{"compound": "gas-phase reaction Sb(SiMe3)3 → Sb(SiMe3)2 + SiMe3", "method": "PBE0-D3(BJ)", "R(Sb-Si_LG) in the reactant, LG = leaving group [angstrom]": 2.568, "total Wiberg-Mayer bond index to the leaving ligand": 0.94, "relaxed bond stiffness (inverse compliance) of the bond being cleaved [N/m]": 134, "q_Bader(leaving ligand) in the reactant [e]": 0.15, "electronic bond dissociation energy without fragment relaxation [kJ/mol]": 276}